- Sc7Co2S2 [Imm2], (010) surface, 20.3 Å film: HSE06 work function Φ 3.63 eV
- SrCu intermetallic, thin film exposing the (112̄0) face, ~8 Å thick, outermost Cu replaced by Li: r2SCAN work function Φ 2.94 eV
- Nb₃In intermetallic [No. 123], (110) slab, 7.2-Å-thick slab: HSE12s work function Φ 4.63 eV
- VNiGe (vanadium nickel germanide) [No. 11], (010) slab, 6.1-Å-thick slab: PBEsol work function Φ 4.72 eV
- Bi4Sb2SeTe8, Ge substituting for Sb in a sheet, 1 in 4: PBEsol work function Φ 5.12 eV
- GdPdTl intermetallic [No. 189], (101̄0) slab, 13.3-Å-thick slab: PBEsol work function Φ 3.40 eV
- MgY₄Te₅ (magnesium yttrium telluride) [No. 87], (100) slab, 9.6-Å-thick slab: PBEsol work function Φ 3.24 eV
- HfTiSi₄ (hafnium titanium silicide) [No. 22], (110) slab, 6.3-Å-thick slab: PBEsol work function Φ 4.08 eV
- Mo3Ru2Ni [P-6m2], (11-20) surface, 5.4 Å film: r2SCAN+rVV10 work function Φ 4.40 eV
- Hf₃Ge₂ (hafnium germanide) [No. 127], (101) slab, 6.5-Å-thick slab: optB88-vdW work function Φ 3.88 eV
- Sc4SiPS2, (100) film, about 10 Å thick: r2SCAN work function Φ 3.65 eV
- Y₃Pt₂Ni intermetallic, thin film exposing the (110) face, roughly 12 Å in thickness, corresponding to a {110} face of the cubic parent: vdW-DF-cx work function Φ 2.78 eV
- Cu6Al [R-3m], (11-20) surface, 5.2 Å film: PBEsol work function Φ 4.38 eV
- UPt intermetallic [No. 63], (001) slab, 7.9-Å-thick slab: PBEsol+SOC work function Φ 3.85 eV
- La₃FeAl₃Si₂ (lanthanum iron aluminum silicide) [No. 189], (101̄0) slab, 6.1-Å-thick slab: PBEsol+SOC work function Φ 2.90 eV
- CoNiCu intermetallic [No. 129], (100) slab, 4.9-Å-thick slab: rev-vdW-DF2 work function Φ 4.69 eV
- Mo2CoNi2Si4 [P-3m1], (11-20) surface, 7.5 Å film: HSE06 work function Φ 4.36 eV
- PdIn₂ intermetallic, thin film exposing the (111) face, ~7 Å thick, outermost In replaced by Cd: HSE06 (remark: doubtful) work function Φ 3.74 eV
- Sc₃Ir₂In₃ intermetallic [No. 189], (101̄0) slab, 6.4-Å-thick slab: BEEF-vdW work function Φ 3.85 eV
- VFePtPd intermetallic [No. 119], (100) slab, 3.8-Å-thick slab: PBEsol (remark: doubtful) work function Φ 4.87 eV
- Sc₂O (scandium oxide), thin film exposing the (101) face, ~12 Å thick, outermost Sc replaced by La: PBEsol work function Φ 2.48 eV
- RhPtPd₂Ga₂ intermetallic, thin film exposing the (110) face, thickness ≈ 7 Å, indices referred to the ordered cell, In substituted for the outermost Ga: HSE06 work function Φ 4.37 eV
- Hf₂S₃ (hafnium sulfide) [No. 12], (010) slab, 21.2-Å-thick slab: PBEsol work function Φ 4.07 eV
- Ba₂CuO₄ (barium copper oxide) [No. 139], (001) slab, 12.8-Å-thick slab: r2SCAN+D3(BJ)-ATM work function Φ 3.23 eV
- HfVO₄ (hafnium vanadium oxide) [No. 47], (100) slab, 7.7-Å-thick slab: PBEsol work function Φ 4.09 eV
- Mg2PdSn2 [I41/amd], (101) surface, 9.1 Å film: PBEsol work function Φ 3.83 eV
- Zr₂CoSi₂ (zirconium cobalt silicide) [No. 12], (001) slab, 8.2-Å-thick slab: PBEsol work function Φ 3.39 eV
- HfTiVSe₆ (hafnium titanium vanadium selenide) [No. 8], 2D slab, 2 layers thick: HSE06+D3(BJ) work function Φ 6.17 eV
- Hf4CN [I41md], (110) surface, 10.7 Å film: optB88-vdW work function Φ 3.38 eV
- Fe₂Ca₂Ge₂N(010) slab [No. 12], 3.9-Å-thick slab: WC (remark: doubtful) work function Φ 3.38 eV
- MgScHf intermetallic [No. 129], (100) slab, 9.5-Å-thick slab: HSE06 work function Φ 3.33 eV
- Y₂CoAl₄Ge₂ (yttrium cobalt aluminum germanide), thin film exposing the (001) face, thickness ≈ 10 Å, indices referred to the ordered cell, Sc substituted for the outermost Y: AM05 work function Φ 2.96 eV